Computed values

When antimony incorporated on the germanium sublattice (Sb_Ge) in PtNi3GeSi3 (R3) (substitution level 1/4) is calculated with rev-vdW-DF2 (remark: doubtful: it includes the strain energy of another functional's geometry), the ΔE_sub is -0.27 eV. When lutetium incorporated on the lanthanum sublattice (Lu_La) in LaInOSe2 (Aem2) (substitution level 1/8) is calculated with r2SCAN+D3(BJ), the ΔE_sub is 0.62 eV. We ran DFT (r2SCAN) on Cl substituting for S (site 3 of 3) in WMoS3Se (Pmc21) (1 in 12) (remark: doubtful: it includes the strain energy of another functional's geometry) and found that its ΔE_sub is 1.20 eV. We ran DFT (r2SCAN) on zinc incorporated on the cadmium sublattice (Zn_Cd) in wurtzite CdTe (P63mc) (substitution level 1/18) and found that its ΔE_sub is 0.09 eV. We ran DFT (PBEsol) on cobalt incorporated on the lithium sublattice (Co_Li) (site 1 of 2) in Li2BeSiTe4 (I-4) (substitution level 1/8) and found that its ΔE_sub is 2.77 eV. We ran vdW-DF-cx on chlorine incorporated on the carbon sublattice (Cl_C) in MAX-phase Mo2GaC (substitution level 1/8) (remark: doubtful: it includes the strain energy of another functional's geometry) and found that its ΔE_sub is 2.95 eV. When zirconium incorporated on the scandium sublattice (Zr_Sc) in B2 ScRu (substitution level 1/16) is calculated with DFT (r2SCAN), the ΔE_sub is -0.65 eV. We ran DFT (r2SCAN) on cadmium incorporated on the iridium sublattice (Cd_Ir) (next to 3 Ir and 7 Si) in Ir4Si5 (P21/m) (substitution level 1/16) and found that its ΔE_sub is 3.89 eV. We ran BEEF-vdW on bismuth incorporated on the magnesium sublattice (Bi_Mg) in Mg2Pb3S5 (C2/m) (substitution level 1/6) and found that its ΔE_sub is 2.59 eV. We ran PET-OMat-S (machine-learned potential) on selenium incorporated on the lithium sublattice (Se_Li) in ferroelectric LiNbO3 (substitution level 1/8) and found that its ΔE_sub is 5.92 eV. When bismuth incorporated on the tellurium sublattice (Bi_Te) (site 1 of 3) in a sheet of Pt4S2Se3Te3 (substitution level 1/6) is calculated with rVV10, the ΔE_sub is 0.12 eV. We ran PET-OMAD-S+D3(BJ) (machine-learned potential) on thallium incorporated on the aluminum sublattice (Tl_Al) (site 1 of 5) in InGa2Al5As8 (Cm) (substitution level 1/10) and found that its ΔE_sub is 1.31 eV. When cadmium incorporated on the palladium sublattice (Cd_Pd) in PtPd6Ag (Fm-3m) (substitution level 1/24) is calculated with DFT (r2SCAN), the ΔE_sub is -1.09 eV. We ran DFT (PBEsol) on arsenic incorporated on the selenium sublattice (As_Se) (next to 3 Cd and 1 Mg) in MgCd5S2Se4 (R3) (substitution level 1/8) and found that its ΔE_sub is 2.29 eV. We ran PET-MAD-S 1.6 (machine-learned potential) on Pb substituting for Pt in Pt2B (P63/mmc) (1 in 16) and found that its ΔE_sub is 1.52 eV. When selenium incorporated on the copper sublattice (Se_Cu) in chalcopyrite CuAlS2 (I-42d) (substitution level 1/8) is calculated with DFT (PBEsol), the ΔE_sub is 2.56 eV.